{"compound": "O out-diffusion at the stepped Rh(211) surface", "system": "weakest-bound of 4 O adatoms per supercell (5.6 atoms/nm²), from its preferred site 2.15 to 4.3 Å below the surface to its preferred subsurface site in the top 2.15 Å, others still adsorbed", "method": "rev-vdW-DF2", "remark": "not checked against measurements", "overall activation barrier E_a (not ZPE-corrected) [eV]": 1.14, "ΔE_ZPE (transition state minus initial state) [eV]": -0.04, "pre-exp. factor (300 °C) [s⁻¹]": 9.7e+12}
{"compound": "F-covered Ta(110) (3.3 F atoms per nm² on the terrace)", "system": "etch step *TaF + *F → TaF2(g) (the Ta is an adatom, and takes F from the terrace), 1.23 nm^2 surface supercell", "method": "RPBE//r2SCAN+rVV10", "remark": "not checked against measurements; a higher saddle may lie on the way; its electronic state is in doubt; the open-shell product is less sure", "largest cumulative energy rise from any state to a later one on the reaction and desorption pathway [eV]": 3.64}